DFT results

Cu replacing Ni at the (101) twin boundary in NiSi with the MnP structure, Γ = 1/1.01 atoms/nm² | r2SCAN meta-GGA (remark: not checked against measurements) | segregation energy from a substitutional site in bulk NiSi (negative if bound) (most stable site) -0.51 eV